Q: What does RPBE on rescaled PBEsol geometries give for the step along [011] on the (100) surface of Rh in Fm-3m (unreconstructed, one layer high, from the vicinal (11 -1 1) surface with terraces 14.7 Å wide) (remark: such dipoles came out smaller than the few measured ones)?
A: The dipole moment per step-edge period μ_step (positive for a work function decrease) is 0.098 D.